1. cubic Ti3Sn intermetallic (Pm-3m): hybrid DFT (HSE06) DOS near EF (about ±0.2 eV) 0.838 states/eV per atom, ⟨vF⟩ 2.222 10⁵ m/s
2. hexagonal AlCu2GeLa2 (P-6m2): DFT (r2SCAN) DOS near EF (about ±0.2 eV) 0.702 states/eV per atom, directionally averaged bare plasma frequency 3.315 eV, bare in-plane plasma frequency ωp,ab 3.868 eV, bare c-axis plasma frequency ωp,c 1.746 eV, mean ρ0 × λ over crystal directions 21.41 10⁻¹⁶ Ω m², basal-plane ρλ 16.22 10⁻¹⁶ Ω m²
3. B2 LaMg (Pm-3m): WC DOS near EF (about ±0.2 eV) 1.011 states/eV per atom, ⟨vF⟩ 3.748 10⁵ m/s
4. trigonal barium iridium palladium oxide (BaIrPdO6) (P312): r2SCAN+SOC maximum local spin moment 1.278 Bohr magnetons, maximum absolute site-resolved orbital moment m_orb 0.070 Bohr magnetons